Computed values

r²SCAN gives Pt2Au (No. 139) an avg. Bader charge (Pt) of -0.02 e and an avg. Bader charge (Au) of 0.04 e.
r²SCAN shifted to the HSE06 gap gives SmSnF7 (P21/c) a RI at 589 nm (close to the ab-plane normal) of 1.46, an index of refraction along b at a wavelength of 589 nm of 1.46 and a n(589 nm) at 9° from the a axis of 1.47.
r²SCAN gives Np2O4F (R-3m) a calculated energy gap E_g in the insulating spin channel of 3.50 eV.
r²SCAN predicts that Zr2TiZn2 (No. 65) has an atomic volume of 18.8 Å^3/atom.
HSE06 gives EuHf(PO4)2 (No. 12) a calculated E_g of 3.02 eV.
r²SCAN+rVV10 predicts that C2H4Li2N2O6S (P21/c) has a main component V_zz of the EFG tensor at S of 2.78 ×10²¹ V/m², a (V_xx − V_yy)/V_zz at the S site of 0.65, an unsigned quadrupole coupling constant (QCC) of S of 4.66 MHz and a highest-frequency S NQR line of 2.49 MHz.
r²SCAN gives Sr2Au4In3Ga (No. 115) a mean Sr Bader volume of 20.4 Å^3, a mean Au Bader volume of 29.1 Å^3, a mean In Bader volume of 22.0 Å^3 and a mean Ga Bader volume of 19.5 Å^3.
r²SCAN+rVV10 shifted to the HSE06 gap gives AgInSnSe4 (No. 74) a static index of refraction (electronic only) of 3.10, an ε_∞ of 9.60, an index of refraction at 589 nm of 3.07, a long-wavelength refractive-index anisotropy of 0.027, a birefringence at 589 nm of 0.244 and a photon energy hν at the 1 per micron onset of direct absorption of 0.89 eV.
r²SCAN+U predicts that CaV4O4(PO4)4 (P-1) has a bulk modulus of 113 GPa.
r²SCAN gives Mg5NiAg4 (No. 123) a g(E_F) of 0.35 per eV per atom.
r²SCAN+U predicts that FeSc(AsO4)2 (No. 119) has a first-order pressure coefficient of the electronic gap of 28.5 meV/GPa, a calculated V(dE_g/dV) of -4.60 eV, a calculated slope of the minimum direct gap vs. ln(V/V_0) of -4.58 eV, a logarithmic derivative of the magnetic moment with respect to volume of 0.04 and an inverse volume compressibility of 161 GPa.
r²SCAN predicts that Nb2RhPt (I4/mmm) has a bulk modulus of 244 GPa.
r²SCAN+rVV10 predicts that Rb2Y2Te3S (P3m1) has a DOS-weighted average of E − E_VBM over occupied Te 5p states of -1.78 eV, a S 3p orbital occupancy per atom of 5.0 and a DOS-weighted average of E − E_VBM over occupied S 3p states of -2.72 eV.
r²SCAN predicts that AgAuSe2 (No. 12) has a width of the photon-energy range with hyperbolic dispersion of 0.00 eV and an interband ε_2 averaged over 800–2500 nm of 11.
r²SCAN gives Pd3Pt4Cu2 (No. 12) a g(E_F) of 1.24 per eV per atom.
r²SCAN predicts that CuAlSeS (No. 9) has an elastic tensor component C44 of 48.4 GPa, an elastic tensor component C55 of 48.4 GPa, an elastic tensor component C66 of 22.6 GPa, an elastic tensor component C15 of -0.9 GPa, an elastic tensor component C25 of 1.9 GPa and an elastic tensor component C35 of 0.3 GPa.